First-principles data

## InS (P-6m2, no. 187), freestanding sheet, 2-layer stack
PBE+D3(BJ) results
energy of cleavage: 0.30 J m⁻²

## B1 HfC, boron substituting for carbon, 1 out of 16
DFT-PBE results
density of states N(E) averaged over approximately E_F ± 0.4 eV: 0.167 states/eV per atom

## Ga6P5N (Cm, no. 8), tin substituting for gallium (site 2 of 4), 1 out of 18
PET-OMAD-S (machine-learned potential) results
substitution energy E_sub: 0.64 eV

## (100) TaScO4 surface (I-4m2, no. 119), 3.9 Å thick film
DFT-r2SCAN results
mean nearest-neighbor separation: 1.936 Å
film thickness (nucleus to nucleus): 3.214 Å
smallest interatomic separation: 1.823 Å

## SnSi6C7 (R3m, no. 160)
PET-OMat-S (machine-learned potential) results
ΔE_f: -0.03 eV per atom

## BiSbSTe2 (R3m, no. 160)
DFT (LDA) results
hole effective mass (harmonic mean over directions): 0.165 m0

## VW2 (Fmmm), (001) surface, 19.5 Å film
PET-OMAD-S (machine-learned potential) results
surface energy σ: 3.27 J m⁻²

## ordered In0.5Al0.5P0.5As0.5 (Pm, no. 6), tin substituting for arsenic (site 2 of 3), 1 out of 6
DFT-PBEsol results
remark: doubtful: it includes the strain energy of another functional's geometry
substitution energy E_sub: 1.82 eV

## BN (P-6m2, no. 187), freestanding sheet, 1L
DFT-PBEsol results
remark: doubtful: it includes the strain energy of another functional's geometry
energy of cleavage: 0.03 J m⁻²

## Pb3SSe2 (Immm), (001) surface, 13.0 Å film
DFT-r2SCAN results
remark: doubtful: it includes the strain energy of another functional's geometry
surface energy σ: 0.33 J m⁻²

## (010) ordered W0.75Mo0.25Si2 surface (Cmmm, no. 65), 7.9 Å thick film
PW91 results
density of states N(E) averaged over approximately E_F ± 0.2 eV: 0.548 states/eV per atom

## marcasite LiO2 (Pnnm), (001) surface, 6.6 Å film
DFT-PBE results
surface energy σ: 0.36 J m⁻²

## TaScGe4 (F222, no. 22)
DFT-PBE results
volume: 17.2 Å3/atom

## Al4BSb5 (Imm2, no. 44)
DFT (LDA) results
remark: doubtful: it includes the strain energy of another functional's geometry
ΔE_f: 0.03 eV per atom

## ScYbSi2 (Amm2, no. 38), gallium substituting for silicon (8-fold site), 12.5% Ga-doped, at a (100) biaxial strain of +0.75% (ordered structure's axes)
DFT-PBE results
a: 3.770 Å
unit-cell parameter b: 4.245 Å
cell length c: 10.46 Å
doped-site bond distance d_avg, averaged over the 2 nearest neighbours: 2.493 Å
ΔV_atom/V_atom: 0.958 %

## ordered Zr0.5Hf0.5SiO4 (Cmmm, no. 65)
DFT-PBE results
a: 6.410 Å
unit-cell parameter b: 6.600 Å
cell length c: 5.965 Å
density ρ: 5.973 g/cm^3
mean nearest-neighbor separation: 1.870 Å
mean bond length at the Zr site for 6-fold coordination: 2.080 Å

## (11-20) ordered In0.4Ga0.2Al0.4As surface (R3m, no. 160), 8.4 Å thick film
DFT-PBE results
mean nearest-neighbor separation: 2.522 Å
film thickness (nucleus to nucleus): 7.272 Å
smallest interatomic separation: 2.457 Å

## (100) rutile SnO2 surface (P42/mnm, no. 136), 4.8 Å thick film
PBE+D3(BJ) results
electron affinity: 6.26 eV
experiment: SnO2 (P42/mnm): electron affinity = 4.3 eV

## (001) Al6Co surface (C2/m, no. 12), 12.7 Å thick film
DFT-PBEsol results
density of states N(E) averaged over approximately E_F ± 0.2 eV: 0.444 states/eV per atom

## ordered W0.5Mo0.5Se1.5Te0.5 (P3m1, no. 156), neutral vacant tungsten site (next to 6 Se), 36-atom supercell, elemental reference states
PET-OMat-S+D3(BJ) (machine-learned potential) results
E_f: 4.15 eV

## tetragonal scheelite VBiO4 (I41/a, no. 88), neutral vacant vanadium site, 24-atom supercell, elemental reference states
DFT (LDA) results
remark: doubtful: it includes the strain energy of another functional's geometry
E_f: 15.85 eV

## Pr2O2Se (P-3m1, no. 164)
HSEsol results
net magnetization: 0.80 Bohr magnetons per atom

## SnSi2Ge3 (Cm), neutral Sn interstitial, 36-atom cell
DFT (LDA) results
calculated energy of the lowest unoccupied state relative to the highest occupied state: 0.000 eV

## (100) HgMg2 surface (Pnma, no. 62), 12.2 Å thick film
DFT-r2SCAN results
workfunction: 3.63 eV